DFT results

MS2 gives Ge5Si6Sn in P3m1, trigonal a CBM effective mass of 0.28 mₑ.
MS2 predicts that 2H-SiC in P63mc has a calculated energy gap of 2.61 eV. Experiment gives SiC (P63mc) a band gap of 3.2 eV (2H).